r²SCAN with HSE06 band edges gives a native Si interstitial in Zr3SiO8 [I-42m, no. 121] (Δμ at the growth limit of lowest defect ΔHf) (remark: further charges may be stable) a formation energy with Fermi level at valence band top (charge +4) of -11.05 eV, a formation energy with Fermi level at valence band top (charge +3) of -6.17 eV, a formation energy with Fermi level at valence band top (charge +2) of -2.42 eV, a formation energy with Fermi level at valence band top (charge +1) of 2.44 eV and a formation energy with Fermi level at valence band top (charge 0) of 6.66 eV.